Task: estimate the HSE result for the (11-20) surface of Mn6CN2 (space group P-31m) (9.4 Å film) (remark: doubtful: it includes the strain energy of another functional's geometry).
Answer: surface energy σ 1.19 J/m²

Task: estimate the r²SCAN result for a (11-20) slab of CaYPd4Al2 (space group P-6m2, no. 187) (10.8 Å thick film).
Answer: average nearest-neighbour interatomic distance 2.636 angstrom, film thickness (nucleus to nucleus) 8.812 angstrom and minimum interatomic distance 2.505 angstrom